Computed values

compound, case, method, remark, result
N2H4* → 2 NH2* over rhodium(211) bearing 1.7 (EtCp) per nm², 1.78 nm² cell, harmonic transition-state theory on rev-vdW-DF2, this method missed its lab check on clean surfaces' barriers, "log10 of the rate constant of the forward reaction in s⁻¹ at 200 °C 11.1; log10 of the rate constant of the forward reaction in s⁻¹ at 300 °C 11.5; log10 of the rate constant of the forward reaction in s⁻¹ at 400 °C 11.8; log₁₀(k_−1/s⁻¹), reverse step, per site with θ = 1 for each reacting adsorbate, T = 300 °C -9.0"
the reaction Ru(Me-amd)2(CO)* → Ru(Me-amd)(CO)* + Me-amd* on Al/Ru-terminated RuAl(110), "Me-amd: N,N'-dimethylacetamidinate", harmonic transition-state theory on optB88-vdW//rev-vdW-DF2, the same calculation in rev-vdW-DF2 missed its lab check on barriers, "log10 of the rate constant of the forward reaction in s⁻¹ at 200 °C 8.7; log10 of the rate constant of the forward reaction in s⁻¹ at 300 °C 9.8; log10 of the rate constant of the forward reaction in s⁻¹ at 400 °C 10.5; log₁₀(k_−1/s⁻¹), reverse step, per site with θ = 1 for each reacting adsorbate, T = 300 °C 6.3"
reaction Ru(C2H5)Cp(CO)* → Ru(C2H5)(CO)* + (Cp)* on Ru(10-11), -, harmonic transition-state theory on optB88-vdW//rev-vdW-DF2, "the same calculation in rev-vdW-DF2 missed its lab check on barriers; a bond is so stretched that an adsorbate may be little more than its pieces; only an estimate, as no saddle converged", log10 of the rate constant of the forward reaction in s⁻¹ at 200 °C 11.9; log10 of the rate constant of the forward reaction in s⁻¹ at 300 °C 12.0; log10 of the rate constant of the forward reaction in s⁻¹ at 400 °C 12.1
CH2CHCHCH2(ads) → CH2CHCHCH(ads) + H(ads) on the Ir(100) surface, -, harmonic transition-state theory on rev-vdW-DF2, this method missed its lab check on barriers, "log10 of the rate constant of the forward reaction in s⁻¹ at 200 °C 9.9; log10 of the rate constant of the forward reaction in s⁻¹ at 300 °C 10.4; log10 of the rate constant of the forward reaction in s⁻¹ at 400 °C 10.7; log₁₀(k_−1/s⁻¹), reverse step, per site with θ = 1 for each reacting adsorbate, T = 300 °C 7.0; base-10 logarithm of the reactive sticking coefficient at 300 °C 0.0"
reaction Al(Me-amd)I2* → Al(Me-amd)I* + I* on Al-terminated NiAl(100), "Me-amd: N,N'-dimethylacetamidinate", harmonic transition-state theory on optB88-vdW//rev-vdW-DF2, "the same calculation in rev-vdW-DF2 missed its lab check on barriers; a bond is so stretched that an adsorbate may be little more than its pieces; close to its periodic image, so may depend on the cell's size; no saddle was found on the path", log10 of the rate constant of the forward reaction in s⁻¹ at 200 °C 10.9; log10 of the rate constant of the forward reaction in s⁻¹ at 300 °C 11.4; log10 of the rate constant of the forward reaction in s⁻¹ at 400 °C 11.7